First-principles data

formula & symmetry & theory & result \\
\hline
Ag2MgGeS4 & I-4 & DFT (r2SCAN) & mean vibrational wavenumber of the Ag sublattice 66 cm^-1; mean vibrational wavenumber of the Mg sublattice 254 cm^-1; mean vibrational wavenumber of the Ge sublattice 206 cm^-1; mean vibrational wavenumber of the S sublattice 251 cm^-1 \\
tin germanide (SnGe) & F-43m & DFT (r2SCAN) & mean vibrational wavenumber of the Sn sublattice 129 cm^-1; mean vibrational wavenumber of the Ge sublattice 174 cm^-1 \\
L21 Co2TiAl & - & DFT (r2SCAN) & mean vibrational wavenumber of the Co sublattice 212 cm^-1; mean vibrational wavenumber of the Ti sublattice 265 cm^-1; mean vibrational wavenumber of the Al sublattice 323 cm^-1 \\
perovskite zinc metagermanate & Pnma & DFT (r2SCAN) & mean vibrational wavenumber of the Zn sublattice 175 cm^-1; mean vibrational wavenumber of the Ge sublattice 276 cm^-1; mean vibrational wavenumber of the O sublattice 476 cm^-1 \\
BaZrF6 & P21/c & DFT (r2SCAN) & mean vibrational wavenumber of the Ba sublattice 92 cm^-1; mean vibrational wavenumber of the Zr sublattice 244 cm^-1; mean vibrational wavenumber of the F sublattice 294 cm^-1 \\
barium lanthanum manganese sulfide (BaLa2MnS5) & I4/mcm & DFT (r2SCAN) & mean vibrational wavenumber of the Ba sublattice 69 cm^-1; mean vibrational wavenumber of the La sublattice 107 cm^-1; mean vibrational wavenumber of the Mn sublattice 186 cm^-1; mean vibrational wavenumber of the S sublattice 203 cm^-1 \\
monazite-type calcium selenate & P2_1/c & DFT (r2SCAN) & mean vibrational wavenumber of the Ca sublattice 184 cm^-1; mean vibrational wavenumber of the Se sublattice 341 cm^-1; mean vibrational wavenumber of the O sublattice 448 cm^-1 \\
Bi2(SO4)(TeO3)2 & C2/c & DFT (r2SCAN) & mean vibrational wavenumber of the Bi sublattice 97 cm^-1; mean vibrational wavenumber of the Te sublattice 185 cm^-1; mean vibrational wavenumber of the S sublattice 659 cm^-1; mean vibrational wavenumber of the O sublattice 433 cm^-1 \\
trilithium heptaphosphide (Li3P7) & P2_12_12_1 & DFT (r2SCAN) & mean vibrational wavenumber of the Li sublattice 264 cm^-1; mean vibrational wavenumber of the P sublattice 283 cm^-1 \\
MgMnGa4Se8 & C2 & r2SCAN+rVV10 & mean vibrational wavenumber of the Mg sublattice 251 cm^-1; mean vibrational wavenumber of the Mn sublattice 163 cm^-1; mean vibrational wavenumber of the Ga sublattice 177 cm^-1; mean vibrational wavenumber of the Se sublattice 149 cm^-1 \\
yttrium gold oxide (YAuO3) & P2_1/m & DFT (r2SCAN) & mean vibrational wavenumber of the Y sublattice 189 cm^-1; mean vibrational wavenumber of the Au sublattice 155 cm^-1; mean vibrational wavenumber of the O sublattice 449 cm^-1 \\
λ-manganese(IV) oxide & - & r2SCAN+U & mean vibrational wavenumber of the Mn sublattice 341 cm^-1; mean vibrational wavenumber of the O sublattice 498 cm^-1 \\
βII-lithium zinc orthosilicate & - & DFT (r2SCAN) & mean vibrational wavenumber of the Li sublattice 442 cm^-1; mean vibrational wavenumber of the Zn sublattice 187 cm^-1; mean vibrational wavenumber of the Si sublattice 583 cm^-1; mean vibrational wavenumber of the O sublattice 499 cm^-1 \\
strontium silver tin selenide (SrAg2SnSe4) & I222 & r2SCAN+rVV10 & mean vibrational wavenumber of the Ag sublattice 77 cm^-1; mean vibrational wavenumber of the Sr sublattice 79 cm^-1; mean vibrational wavenumber of the Sn sublattice 145 cm^-1; mean vibrational wavenumber of the Se sublattice 130 cm^-1 \\
KPuO2(CO3) & P6_3/mmc & DFT (r2SCAN) & mean vibrational wavenumber of the K sublattice 110 cm^-1; mean vibrational wavenumber of the Pu sublattice 136 cm^-1; mean vibrational wavenumber of the C sublattice 1017 cm^-1; mean vibrational wavenumber of the O sublattice 468 cm^-1 \\
copper mercury tin telluride (Cu2HgSnTe4) & I-42m & r2SCAN+rVV10 & phonon band centre 111 cm^-1; θ_D (from mean phonon frequency) 214 K; largest phonon band gap 0 cm^-1; vibrational zero-point energy 20.7 meV atom⁻¹; gravimetric heat capacity at constant volume (298 K) 0.203 J/(g K) \\
zircon-type samarium orthovanadate & - & DFT (r2SCAN) & mean vibrational wavenumber of the Sm sublattice 140 cm^-1; mean vibrational wavenumber of the V sublattice 431 cm^-1; mean vibrational wavenumber of the O sublattice 429 cm^-1 \\
NH4NaPO3F·H2O & Pc & r2SCAN+rVV10 & mean vibrational wavenumber of the Na sublattice 199 cm^-1; mean vibrational wavenumber of the P sublattice 632 cm^-1; mean vibrational wavenumber of the O sublattice 453 cm^-1; mean vibrational wavenumber of the N sublattice 620 cm^-1; mean vibrational wavenumber of the H sublattice 1728 cm^-1; mean vibrational wavenumber of the F sublattice 329 cm^-1 \\
yttrium copper antimonide (Y3Cu3Sb4) & I-43d & DFT (r2SCAN) & mean vibrational wavenumber of the Y sublattice 125 cm^-1; mean vibrational wavenumber of the Cu sublattice 154 cm^-1; mean vibrational wavenumber of the Sb sublattice 124 cm^-1 \\
MgZn3S4 & I-42m & DFT (r2SCAN) & mean vibrational wavenumber of the Mg sublattice 269 cm^-1; mean vibrational wavenumber of the Zn sublattice 148 cm^-1; mean vibrational wavenumber of the S sublattice 267 cm^-1 \\
Ca3Rh2Ge3O12 & Ia-3d & DFT (r2SCAN) & mean vibrational wavenumber of the Ca sublattice 222 cm^-1; mean vibrational wavenumber of the Rh sublattice 251 cm^-1; mean vibrational wavenumber of the Ge sublattice 296 cm^-1; mean vibrational wavenumber of the O sublattice 471 cm^-1 \\
CsCr5S8 & C2/m & DFT (r2SCAN) & mean vibrational wavenumber of the Cs sublattice 68 cm^-1; mean vibrational wavenumber of the Cr sublattice 228 cm^-1; mean vibrational wavenumber of the S sublattice 264 cm^-1 \\
Cd3TeSe2 & Fdd2 & r2SCAN+rVV10 & mean vibrational wavenumber of the Cd sublattice 98 cm^-1; mean vibrational wavenumber of the Te sublattice 110 cm^-1; mean vibrational wavenumber of the Se sublattice 146 cm^-1 \\
Cs2PtTeO6 & P-3m1 & DFT (r2SCAN) & mean vibrational wavenumber of the Cs sublattice 54 cm^-1; mean vibrational wavenumber of the Pt sublattice 190 cm^-1; mean vibrational wavenumber of the Te sublattice 241 cm^-1; mean vibrational wavenumber of the O sublattice 449 cm^-1 \\
CrP2S6 & R3 & r2SCAN+rVV10 & mean vibrational wavenumber of the Cr sublattice 201 cm^-1; mean vibrational wavenumber of the P sublattice 375 cm^-1; mean vibrational wavenumber of the S sublattice 238 cm^-1 \\
CuCoCrO4 & P4122 & r2SCAN+U & mean vibrational wavenumber of the Cu sublattice 162 cm^-1; mean vibrational wavenumber of the Co sublattice 340 cm^-1; mean vibrational wavenumber of the Cr sublattice 321 cm^-1; mean vibrational wavenumber of the O sublattice 504 cm^-1 \\
zirconium lead silicide (Zr5Pb3Si) & P6_3/mcm & DFT (r2SCAN) & mean vibrational wavenumber of the Zr sublattice 151 cm^-1; mean vibrational wavenumber of the Pb sublattice 98 cm^-1; mean vibrational wavenumber of the Si sublattice 306 cm^-1 \\
ZnSnSbAs & I2_12_12_1 & r2SCAN+rVV10 & phonon band centre 142 cm^-1; θ_D (from mean phonon frequency) 272 K; largest phonon band gap 0 cm^-1; vibrational zero-point energy 26.3 meV atom⁻¹; gravimetric heat capacity at constant volume (298 K) 0.250 J/(g K) \\
Ca4MgSe5 & R-3m & r2SCAN+rVV10 & mean vibrational wavenumber of the Ca sublattice 184 cm^-1; mean vibrational wavenumber of the Mg sublattice 183 cm^-1; mean vibrational wavenumber of the Se sublattice 131 cm^-1 \\
GeSb4S7 & P2_1/m & r2SCAN+rVV10 & mean vibrational wavenumber of the Ge sublattice 119 cm^-1; mean vibrational wavenumber of the Sb sublattice 105 cm^-1; mean vibrational wavenumber of the S sublattice 216 cm^-1 \\
SrPdIn4 & Cmcm & DFT (r2SCAN) & mean vibrational wavenumber of the Sr sublattice 107 cm^-1; mean vibrational wavenumber of the Pd sublattice 118 cm^-1; mean vibrational wavenumber of the In sublattice 93 cm^-1 \\
Cr3IrN & Pm-3m & DFT (r2SCAN) & mean vibrational wavenumber of the Cr sublattice 223 cm^-1; mean vibrational wavenumber of the Ir sublattice 108 cm^-1; mean vibrational wavenumber of the N sublattice 596 cm^-1 \\